Calculated properties

one-shot HSE06 on r2SCAN+rVV10 orbitals and geometries predicts that a free-standing (110) film of 8 cation layers cut from monoclinic (P21/c) Hf0.5Zr0.5O2 (Hf and Zr in alternate planes, with 3 NH3 taken up on each face per 38 Å² cell) (remark: not checked against measurements; some molecules are loosely bound and turn easily; sensitive to the arrangement of H; the k-mesh can miss a band edge) has an electron affinity Eea of the termination with the higher vacuum energy, using the bulk conduction band edge of 0.77 eV and a depth of the bulk conduction band minimum below vacuum on the lower-vacuum-level side of 0.72 eV.